Simulation summary

(11-20) Nb4AlC2P surface in P-6m2, #187, film thickness 6.4 Å by DFT (LDA) -> N(E) within ~0.2 eV of E_F 0.692 states/eV per atom
(110) Ni2AgAl3 surface in P4/mmm, #123, film thickness 6.1 Å by DFT (r2SCAN) -> N(E) within ~0.2 eV of E_F 0.344 states/eV per atom
ZrAuAl2, (001)-cut slab, thickness: approx. 13 Å, indexing: ordered cell, substitution: Ga for outermost Al by DFT-PBEsol -> N(E) within ~0.2 eV of E_F 0.640 states/eV per atom
(10-10) TiPdIn surface in P-62m, #189, film thickness 17.6 Å by DFT (r2SCAN) -> N(E) within ~0.2 eV of E_F 0.503 states/eV per atom, spin polarisation in the vicinity of the Fermi level 36.82 %, highest spin moment of any atom 0.986 Bohr magnetons
IrRhCoCu in P3m1, (11-20) surface, 5.3 Å film by hybrid DFT (HSE06) -> N(E) within ~0.2 eV of E_F 0.291 states/eV per atom, spin polarisation in the vicinity of the Fermi level -24.49 %, highest spin moment of any atom 2.348 Bohr magnetons
Ca6GaAl in I4/mmm, (100) surface, 10.5 Å film by vdW-DF3-opt1 -> N(E) within ~0.2 eV of E_F 0.862 states/eV per atom
(100) Ni3GeSi2 surface in P21/m, #11, film thickness 11.4 Å by OFR2 -> N(E) within ~0.2 eV of E_F 0.357 states/eV per atom
(10-11) Mn3Ga4 surface in R-3m, #166, film thickness 7.1 Å by r2SCAN+rVV10 -> N(E) within ~0.2 eV of E_F 0.473 states/eV per atom, spin polarisation in the vicinity of the Fermi level -25.81 %, highest spin moment of any atom 3.825 Bohr magnetons